Calculated properties

- H at an interstitial site in amorphous Al-Sn-Zn oxide (Al:Sn:Zn = 1:2:4 at. ratio): HISS (remark: a learned potential made the glass; not checked against measurements; a larger cell would probably lower r2SCAN's barrier at some sites) standard deviation over sites of the lowest single-hop barrier (charge -1, from H on metal to a hydroxyl) 0.44 eV
- Ti2AlN [P63/mmc, #194], MAX-phase structure, in tension along [10-10], other stresses relaxed: r2SCAN volume change (at 30% tensile strain) 17.1 %
- a shorted capacitor of polar (Pca21) Hf0.5Zr0.5O2 (001) between Mo(110) electrodes, 8 cation planes thick, ordered alloy, bcc Mo strained to fit the film, abrupt single-domain model, polarization counted from cubic fluorite, with Ta in place of all the outermost cations and 1/2 O added for each outermost cation at its top interface, polarized toward the top interface: LDA on r²SCAN+rVV10 geometries (remark: not checked against measurements) shift of the top interface's electron barrier from the stoichiometric interface's -0.09 eV
- H penetration into TiSi(210) (Si/Ti termination), axes b < c < a, the most weakly bound atom of an adsorbed layer of 10.3 H atoms/nm² (10 per cell), with the others left on the surface, from its most stable site on the surface to that up to 2.15 Å deep, no tunneling: RPBE + harmonic transition-state theory on rescaled rev-vdW-DF2 geometries and vibrations (remark: not checked against measurements; the saddle leads to a state with another adatom moved) log10 of the rate constant in s⁻¹ (200 °C) 6.0, log10 of the rate constant in s⁻¹ (300 °C) 7.3, log10 of the rate constant in s⁻¹ (400 °C) 8.1
- single Mg adatom on a MoTe2 monolayer: transition-state theory on PBEsol with r²SCAN+rVV10's prefactor (remark: the same calculation in r2SCAN+rVV10 missed its lab check on barriers) rate per path of hopping in the easiest direction (25 °C) 9.4e+10 s⁻¹
- Mo2C [Pbcn, #60], Ag at the Mo position (AgMo), rich limits set by the pure elements or spontaneous vacancies, ignoring other compounds: RPBE on r²SCAN geometries (remark: not checked against measurements) solution energy (Mo-rich, Ag from bulk Ag) 2.84 eV, solution energy (C-rich, Ag from bulk Ag) 2.57 eV
- zinc blende GaSb [F-43m, #216], vacancy on the Sb sublattice (VSb), net spin 1 μB at charge 0 and 0 μB at charge -1: r2SCAN (remark: one charge is never the lowest (negative U); the same atoms are lower as another defect; one vibration describes it poorly; from an extrapolated curve; such values missed their lab check) Huang Rhys factor (charge 0, from the geometry of charge -1) 44
- monoclinic ZrO2 [P21/c, #14], Ti at the Zr position paired with a vacancy on the O sublattice (TiZr–VO), charge +1, spin 1/2, on the O site with 3 Zr at a mean 2.09 Å, about C1 symmetry, nucleus: Zr with 6 O at 2.00 to 2.25 Å, 3.59 Å from the atom with the most spin: HSE06 (remark: not checked against measurements) quadrupole coupling eQVzz/h of ⁹¹Zr -52.1 MHz, field-gradient asymmetry η 0.80
- second intermediate in the aqueous cleavage of the Si-B bond of Si(OH)3-BH3⁻ (a cluster model of boron-doped silicon) by F⁻, 3 further explicit waters, etchant at 1 mol/L, dissociative path; at this point: with the bond broken and nothing in its place: ωB97M-V/SMD//B3LYP-D4 (remark: continuum solvation is poor at so high a charge) Si-B Wiberg bond order (bond to the leaving group) 0.17, intrinsic atomic orbital charge on the central Si 1.84 e, intrinsic atomic orbital charge on the leaving B -0.33 e
- amorphous In-Zn-O with In:Zn = 1:3, Zn atom (neighbours O at 1.95, 2.02 and 2.15 Å; H at 1.63 Å; nearest metal Zn at 3.09 Å; 1.63 Å from the defect) at two interstitial H from a split H2 (charge 0; as one H on metal and a hydroxyl; the metals nearest to either H are Zn at 1.6 Å, Zn at 1.7 Å, Zn at 2.5 Å, Zn at 2.5 Å and In at 2.7 Å): r2SCAN (remark: such values missed their lab check; a learned potential made the glass; includes a lasting rearrangement of the glass) quadrupole coupling C_Q of ⁶⁷Zn 34.0 MHz, field-gradient asymmetry η 0.36
- adsorbed Mg_5 cluster on the clean (001) surface of C54-type TiSi2, unreacted with the surface: r²SCAN+rVV10 (remark: this method missed its lab check; rests on an intact structure that is metastable against reacting with the surface; the thin slab distorts; the surface is metastable, as it has a lower form) energy of the heaped or upright form less the flat-lying form 0.37 eV
- acid dissociation [Ru(CH2N5)(H2O)5]⁺ ⇌ [Ru(CH2N5)(OH)(H2O)4] + H⁺ in water, ligand, in any protonation state: 5-aminotetrazolate: ωB97M-V/SMD//B3LYP-D4 with 12 explicit outer waters (remark: this method missed its lab check; the method's mean absolute error on like measurements is 1.6 log units) pKa at 25 °C 7.8, standard Gibbs energy of reaction at 25 °C 44.6 kJ/mol
- In4 adsorbed on single-layer 1T-PtSe2, lowest heaped or upright form: r²SCAN+rVV10 shortest In-In distance within the cluster 3.04 Å, shortest distance to a surface Se atom 2.98 Å, net Bader charge on the cluster 1.24 e, net Hirshfeld spin moment on the cluster 1.2 μB, adhesion energy against the free cluster frozen in this shape (positive if bound) 2.63 eV
- monoclinic HfO2 [P21/c, #14], Sn at the Hf position paired with an interstitial Li atom (Sn_Hf–Li_i), charge -1, atom: Sn with 7 O at 2.07 to 2.66 Å and 1 Li at 2.65 Å, part of the defect: HSE06 ΔSCF on r²SCAN geometries (remark: such values missed their lab check, which had only other elements) core-level Sn 3d binding-energy shift (relative to Sn on Hf's site at charge 0) -2.23 eV
- amorphous indium gallium zinc oxide with an atomic ratio of In:Ga:Zn = 1:4:1, O atom (bonded to 1 Ga and 2 Zn; 3.99 Å from the defect) at interstitial H (charge +1; as a hydroxyl; nearest metals Ga at 2.3 Å, In at 2.8 Å, Ga at 3.0 Å, Zn at 3.1 Å and Ga at 3.2 Å): r2SCAN (remark: such values missed their lab check; a learned potential made the glass; includes a lasting rearrangement of the glass) quadrupole coupling C_Q of ¹⁷O 4.24 MHz, field-gradient asymmetry η 0.71
- amorphous HfOF2, ligand transfer F* + BCl3 → Cl* + BFCl2, which hands Cl to a top Hf atom (originally bonded to 6 F), 1.39 nm² cell: ωB97M-V//r²SCAN+rVV10 (remark: not checked against measurements; one site of one small amorphous model) energy of the most strongly bound state found (relative to the separated reactants) -1.40 eV, reaction energy (from the most strongly bound state found to the separated products) 1.04 eV
- antipolar orthorhombic (Pbca) Hf0.5Zr0.5O2, clamped to the polar phase's (011) plane at 0% biaxial strain, in its own lowest orientation, one quasi-random Hf16Zr16O64 cell: HSE06 on r²SCAN+rVV10 geometries (remark: not checked against measurements) highest filled level relative to the polar Pca21 film's (aligned at the anions) -0.12 eV, lowest empty level relative to the polar Pca21 film's (aligned at the anions) -0.19 eV
- hexagonal BN, Mg at the B position (MgB), at the measured lattice, charge 0, spin 1/2, about C1 symmetry, nucleus: N with 3 B at 1.44 to 1.45 Å, 2.4 Å from the atom with the most spin, mean of 2 alike: HSE06 (remark: the sign means little, as η is near 1) quadrupole coupling eQVzz/h of ¹⁴N -0.23 MHz, field-gradient asymmetry η 0.95
- Mg-Si co-doped h-BN-like Al0.67Sc0.33N (8.33% Mg, 8.33% Si of cation sites), constrained to be planar, stress-free, one quasi-random Al24Sc16Si4Mg4N48 cell: PBEsol (remark: not checked against measurements) lattice constant a 3.445 Å, lattice constant c 4.266 Å
- amorphous InGaZnO4, O atom (bonded to 1 In, 1 Ga and 2 Zn; 3.98 Å from the defect) at an O vacancy with one H 2.3 Å away (charge -1; as H on metal; the missing O was bonded to 3 In and 1 Ga; the metals nearest to the vacant site are In at 1.9 Å, In at 1.9 Å, Ga at 2.1 Å, In at 2.6 Å and Ga at 3.6 Å): r2SCAN (remark: such values missed their lab check; a learned potential made the glass; it may ionize in a larger cell; metals trap two of the electrons, and in HSE06 such forms are almost never as stable as charge +1) quadrupole coupling C_Q of ¹⁷O 2.22 MHz, field-gradient asymmetry η 0.60
- the aqueous cleavage of the Si-O bond of Si(CH3)2-O in the ring Si(CH3)2O(SiH2O)3 (a cluster model of a low-k organosilicate) by water (helped by H3PO4), 3 further explicit waters, etchant at 1 mol/L, direct path with no adduct: r²SCAN-D4/SMD//B3LYP-D4 (remark: this method missed its lab check) Gibbs energy barrier at 25 °C (largest rise from the reactants or any minimum reached first) 104.6 kJ/mol, log10 of the Eyring rate per bond in s⁻¹ (25 °C, 1 mol/L of etchant) -5.5
- complex of two neighboring Cl_S defects, one in each S plane, in free-standing single-layer 2H-WS2: rev-vdW-DF2 (remark: such values missed their lab check) transition level above valence band (+2/+1) 0.17 eV, transition level below conduction band (+2/+1) 1.69 eV, transition level relative to the vacuum level (+2/+1) -5.76 eV, transition level above valence band (+1/0) 0.72 eV, transition level below conduction band (+1/0) 1.15 eV, transition level relative to the vacuum level (+1/0) -5.21 eV
- gaseous TaCl5, name: tantalum pentachloride: G0W0@ωB97X-D3(BJ)//ωB97X-D3(BJ) (remark: not checked against measurements) binding energy of occupied level 7 (counted from the highest, with levels of like energy grouped) 15.1 eV, binding energy of occupied level 8 (counted from the highest, with levels of like energy grouped) 24.9 eV, binding energy of occupied level 9 (counted from the highest, with levels of like energy grouped) 25.4 eV, binding energy of occupied level 10 (counted from the highest, with levels of like energy grouped) 26.0 eV
- gaseous Rh(cod)Br, cod: 1,5-cyclooctadiene: ωB97X-D3(BJ) dipole moment 5.89 D